{"compound": "substrate-free HfO2 film with a thickness of 12 cation layers, cut parallel to the (011) plane of the polar Pca21 crystal", "system": "polar axis along c, clean surfaces", "method": "r²SCAN+rVV10", "remark": "not checked against measurements; includes the effect of the field from its faces' net charge; it may have no barrier to the lower form; only metastable", "half the slab's total excess 2D stress along the 5.22 Å lattice vector (tensile positive) [N/m]": -2.64, "half the slab's total excess 2D stress perpendicular to the 5.22 Å lattice vector (tensile positive) [N/m]": 1.71, "magnitude of the excess shear stress per face along the 5.22 Å cell edge [N/m]": 0.56}
{"compound": "Ni(CO)4* → Ni(CO)3* + CO* step on a mixed Ni/Si-terminated NiSi(111) slab carrying 5.2 co-adsorbed Cl per nm²", "system": "1.16 nm² surface supercell", "method": "harmonic transition-state theory on r²SCAN+rVV10//rev-vdW-DF2", "remark": "the same calculation in rev-vdW-DF2 missed its lab check on clean surfaces' barriers; an adsorbed state may be short-lived; the barrier may be far too high, as the path may not begin at the reactant's lowest pose; the layer rearranges into a higher form than its reference, and a lower one may exist; the search may have missed a lower arrangement of the layer; the barrier may be far too high, as the top wasn't joined to the reactant; no saddle, as the path falls straight to the products; may be too fast, as any rise to the separated fragments isn't counted", "log10(kf/s⁻¹) at 200 °C": 2.0, "log10(kf/s⁻¹) at 300 °C": 3.5, "log10(kf/s⁻¹) at 400 °C": 4.6}